- orthorhombic Ti$_6$O (Cmmm, No. 65): r2SCAN (ρλ)_max (worst transport axis) 38.1 ×10⁻¹⁶ Ω m²
- tetragonal Y$_3$V$_2$N$_6$ (I4/mmm, No. 139): r2SCAN bulk modulus 191 GPa